Calculations on Mg on Hf's site next to Nb on Hf's site in monoclinic HfO2 in P21/c (charge 0, spin 1/2, about C1 symmetry, nucleus: Hf with 7 O at 2.06 to 2.23 Å, 2.23 Å from the atom with the most spin) with DFT-HSE06 (remark: this charge is never the stable one; the isotropic part lacks core polarization) yield a ¹⁷⁷Hf A-tensor eigenvalue of smallest magnitude of -15.9 MHz, a hafnium-177 hyperfine interaction tensor eigenvalue with the middle absolute value of -16.6 MHz and a ¹⁷⁷Hf A-tensor eigenvalue of largest magnitude of -18.1 MHz.